Sn2IF3 [C2221, orthorhombic] / HSE06 hybrid DFT / theoretical least direct gap 3.46 eV / theoretical band gap with spin-orbit coupling 3.17 eV / theoretical least direct gap with spin-orbit coupling 3.34 eV